Sr2Zr7O16 (space group R-3) by HSE06 hybrid DFT -> calculated band gap 5.73 eV
orthorhombic Fe2TaB4 (space group Immm) by r2SCAN meta-GGA -> calculated band gap 0.00 eV
orthorhombic ScSb3S6 (space group Pnma) by r²SCAN+rVV10 -> calculated band gap 1.36 eV
TiTa3C4 (space group Pm-3m) by r2SCAN meta-GGA -> calculated band gap 0.00 eV
tetragonal IrRb3O4 (space group I4/mmm) by HSE06 hybrid DFT -> calculated band gap 1.74 eV
monoclinic Ta2O2N (space group C2) by r2SCAN meta-GGA (remark: without spin-orbit coupling) -> calculated band gap 0.00 eV
trigonal Ca10P6O24S (space group P-3) by r2SCAN meta-GGA -> calculated band gap 4.36 eV
hexagonal Bi3Ba5 (space group P6_3/mcm) by HSE06 hybrid DFT -> calculated band gap 0.15 eV
tetragonal MnTlCs2ICl5 (space group P4/mmm) by HSE06 hybrid DFT -> calculated band gap 0.00 eV
cubic InBiBa2O6 (space group Fm-3m) by HSE06 hybrid DFT -> calculated band gap 0.89 eV
tetragonal WNbSrO6 (space group P4/nmm) by r2SCAN meta-GGA -> calculated band gap 0.00 eV
tetragonal CoSrP (space group I4_1md) by r2SCAN meta-GGA -> calculated band gap 0.00 eV
monoclinic Ra2SiO4 (space group C2/c) by HSE06 hybrid DFT -> calculated band gap 4.91 eV
hexagonal Fe12BaO19 (space group P6_3mc) by HSE06 hybrid DFT -> calculated band gap 2.69 eV
orthorhombic TcTiO4 (space group Pnc2) by r2SCAN meta-GGA -> calculated band gap 1.14 eV
TaNb2C2 (space group R-3m), no spin by r2SCAN meta-GGA -> calculated band gap 0.00 eV
tetragonal AgBS2 (space group I-42d) by r2SCAN meta-GGA -> calculated band gap 2.35 eV
Cu3SnO5 (space group P1) by r²SCAN+rVV10 -> calculated band gap 0.63 eV
triclinic Mo2Al2O7 (space group P-1) by HSE06 hybrid DFT -> calculated band gap 1.25 eV
InAl3As4 (space group P-43m) by HSE06 hybrid DFT -> calculated band gap 2.18 eV
MgBeTe2 (space group Pna21) by r²SCAN+rVV10 -> calculated band gap 2.91 eV
InSbTe3 (space group R3m) by HSE06 hybrid DFT -> calculated band gap 0.30 eV
tetragonal MoSn2O4 (space group P4_2/m) by HSE06+D3 -> calculated band gap 1.19 eV
orthorhombic TiPd2TlO5 (space group Pmma) by r2SCAN meta-GGA -> calculated band gap 0.00 eV
Fe2P-type ZrO2 by HSE06 hybrid DFT -> calculated band gap 3.22 eV; vs experiment: ZrO2 (phase not stated): band gap 5.8 eV
tetragonal Cr4ScTmSi4 (space group P4/mmm) by r2SCAN meta-GGA (remark: 4f levels left out) -> calculated band gap 0.00 eV
triclinic WIn2CuO4 (space group P1) by r2SCAN meta-GGA -> calculated band gap 0.00 eV
Zn3Fe2Al4Te12 (space group I-42m) by HSE06 hybrid DFT -> calculated band gap 1.22 eV
monoclinic MgSc5Si (space group C2/m) by r2SCAN meta-GGA -> calculated band gap 0.00 eV
trigonal Re3La2O9 (space group P-3c1) by HSE06 hybrid DFT -> calculated band gap 2.48 eV
cubic Fe3Bi4O12 (space group I-43d) by r²SCAN+U -> calculated band gap 0.55 eV
AuTaO4 (space group Imma) by r2SCAN meta-GGA -> calculated band gap 0.96 eV